Computed values

Cl-covered Si(001)-2×1, band of the antisymmetric Si-Cl stretch of Cl bonded to Si (2 modes per cell) at the reacting site after the step SiCl2(g) + Cl* → SiCl3* (at a surface Ge atom next to Si), 2.4 nm² cell | rev-vdW-DF2 (remark: the product may have lower forms) | harmonic vibrational frequency (intensity-weighted average) 566 cm⁻¹
a-SiO2 with 4.1 surface OH sites per nm², band of the antisymmetric Si-O stretch of O bonded to two Si (one mode per cell) at the reacting site after the step O-H* + SiMe3(OEt) → O-SiMe3* + EtOH, slab model with a cell area of 1.5 nm² | GGA-PBEsol (remark: such values missed their lab check in r2SCAN+rVV10; one small patch, and a learned potential made the glass; the product may have lower forms) | ν̃_harm 1014 cm⁻¹